ferroelectric o-phase (Pca21) Hf0.5Zr0.5O2 (001) layer between two grounded C-terminated TiC (111) contacts, 8 cation planes thick, ordered alloy, rock-salt TiC strained to fit the film, single domain, polarization counted from cubic fluorite, planes counted from the interface that the polarization points away from / r2SCAN+rVV10 (remark: not checked against measurements; an electrode reconstructed; an interface reacted) / local cation–anion polar displacement normal to the interface at cation plane 2 0.28 Å / local cation–anion polar displacement normal to the interface at cation plane 3 0.31 Å / local cation–anion polar displacement normal to the interface at cation plane 4 0.31 Å / local cation–anion polar displacement normal to the interface at cation plane 5 0.32 Å / local cation–anion polar displacement normal to the interface at cation plane 6 0.33 Å / local cation–anion polar displacement normal to the interface at cation plane 7 0.32 Å